DFT results

| Compound | Symmetry | Case | Method | Remark | Result |
|---|---|---|---|---|---|
| diamond cubic Si | Fd-3m, cubic | C interstitial defect neighboring a substitutional S atom (C_{i}–S_{Si}), charge +1, spin 1/2, about Cs symmetry, nucleus: S with 1 C at 1.74 Å and 2 Si at 2.26 Å, part of the defect, 1.74 Å from the atom with the most spin | HSE06 hybrid DFT | - | ³³S quadrupolar coupling constant C_Q 30.3 MHz; EFG asymmetry parameter η 0.31; Voronoi spin population of the atom 0.014 electrons; l = 0 projected spin population in the atom's PAW sphere -0.002 electrons; site-projected net spin of p character (PAW sphere) -0.014 electrons; atomic d spin population ρ_d (PAW sphere) 0.017 electrons |
| non-crystalline InGaZnO4 | - | O atom (neighbours Ga at 1.82 Å (which has 3 O), Ga at 1.96 Å (5 O), In at 2.14 Å (6 O); 3.2 Å from the defect) at an O vacancy (charge +1; the missing O was bonded to 2 In and 1 Ga; nearest metals Ga at 1.9 Å, In at 2.1 Å, In at 3.0 Å, Ga at 3.7 Å and Ga at 3.7 Å) | HSE06 on r2SCAN geometries | a learned potential made the glass; it may ionize in a larger cell; this form is never the stable one in HSE06 | site-projected s spin magnetisation (PAW sphere) 0.005 electrons; spin-up minus spin-down p occupancy of the atom's PAW sphere 0.033 electrons |
| D022 Al3Hf | - | Al3Ti-type structure | TASK | not checked against measurements | specific Sharvin conductance, (001) plane 0.472 ×10¹⁵ S/m²; specific Sharvin conductance, (100) plane 0.516 ×10¹⁵ S/m²; specific Sharvin conductance, (110) plane 0.463 ×10¹⁵ S/m²; specific Sharvin conductance, (101) plane 0.511 ×10¹⁵ S/m²; specific Sharvin conductance, (111) plane 0.471 ×10¹⁵ S/m²; orientation-averaged ballistic conductance per unit area 0.491 ×10¹⁵ S/m² |
| (0001) face of beta-Si3N4 bearing 6.0 NH2 and 6.0 NH species per square nanometre | - | Si atom (bonded to 4 Cl, and to N of the surface) of intact adsorbed SiCl4, surface concentration Γ = 0.67 nm⁻² | PBEsol ΔSCF on r2SCAN+rVV10 geometries | its lab check passed, but had no case like this | Si 2p3/2 BE (vs. E_vac of the adsorbate-free surface, one-point calibration to experiment) 107.10 eV; Si 2p3/2 core-level shift with respect to the substrate line 2.55 eV |
| amorphous SiO2 with 4.1 OH per nm² | - | reaction O-H* + HfCp(OMe)3 → O-Hf(C5H5)(OMe)2* + MeOH (HfCp(OMe)3 = (cyclopentadienyl)trimethoxohafnium) at a full inhibitor layer of (dimethylamino)trimethylsilane (bound by SiMe3(NMe2) + H* → SiC3H9* + C2H7N; 2.8 per nm²), less one molecule per cell,, 1.45 nm² cell, gas at 10 Pa | transition-state theory on ωB97M-V//r2SCAN+rVV10 | not checked against measurements; one patch of a glass that a learned potential made; the slab has a lower form; with estimated vibrations | Arrhenius activation energy of the reaction from the adsorbed state at 250 °C 0.03 eV; log10 k_fwd (k_fwd in s⁻¹, adsorbed reactant) at 250 °C 9.0; log10 of the back-reaction rate constant in s⁻¹ at 250 °C 7.1; Arrhenius activation energy for desorption of the gaseous product at 250 °C 0.56 eV; base-10 logarithm of the product desorption rate constant in s⁻¹ at 250 °C 11.5; log10 of the reaction probability per impingement at T = 250 °C -2.3 |
| RhAl | Pm-3m | jump of one host Al atom into a neighboring Al vacancy, 2.98 Å jump with fractional vector 1, 0, 0 | PBEsol + a wind-force scattering model | the same calculation in r2SCAN missed its lab check; the calculated sign isn't robust; its sign is often wrong in transition metals | electron-wind coefficient K = Z*_wind ρ for current along the jump (negative for a push along the electron flow) -3 μΩ-cm |
| splitting of chemisorbed SiHBr into adsorbed SiBr and a hydrogen adatom on Si-terminated C54-type TiSi2(111) | - | - | optB88-vdW//rev-vdW-DF2 | not checked against measurements | reaction energy for separately adsorbed reactants and products 0.13 eV |
| hydroxylated m-HfO2(-111) surface (OH coverage: 2.3 nm⁻² terminal, 2.3 nm⁻² bridging) | - | band of the O-H stretch of OH bonded to Hf (one mode per cell) at the reacting site before the step O-H* + WF6 → O-WF5* + HF, 1.3 nm² surface cell | rev-vdW-DF2 | - | average interatomic distance in the bonds that stretch 0.972 Å |
| H/Si(001)-(2×1) | - | reaction SiHCl3(g) + H* → SiHCl2* + HCl(g) (exchange with a surface group; the two bonds swap partners) at a surface Ge atom next to Ge, 2.36 nm² supercell | transition-state theory on HSE06-D3(BJ)//r2SCAN+rVV10 | not checked against measurements | lg(k/s⁻¹), adsorbed state → TS, at 800 °C 4.6; lg(k/s⁻¹), adsorbed state → TS, at 1000 °C 5.9 |
| C | Fd-3m | interstitial H, charge +1, C1 but nearly C2 symmetry | PBEsol at r2SCAN's lattice | - | average H–C bond length (2 bonds of the defect H, 96-site supercell, single k-point) 1.167 Å |
| SiCl4 adsorbed on Ni/Si-terminated NiSi(010) (axes b < a < c) | - | - | RPBE//rev-vdW-DF2 | the same calculation in rev-vdW-DF2 missed its lab check | E_ads (negative if bound) 0.28 eV; formation energy referenced to gas-phase HCl, SiH4 and H2 -2.47 eV |
| the gas-phase dissociation Si(OMe)2(OEt)⁻ → Si(OMe)(OEt) + OCH3⁻ | - | - | ωB97M-V//ωB97X-D3(BJ) | not checked against measurements | D(0 K) 2.70 eV |